First-principles data

Q: What does r2SCAN give for orthorhombic InCuCo2Hf3Sb2 (space group Imm2)?
A: The mass density is 10.60 g cm⁻³, the formation energy ΔEcp relative to the most competing phases is 42 meV per atom and the cohesion energy is 4.94 eV atom⁻¹.

Task: estimate the r2SCAN+rVV10 result for trigonal WTaCsN4 (space group P31m).
Answer: mass density 6.59 g cm⁻³ and cohesion energy 6.10 eV atom⁻¹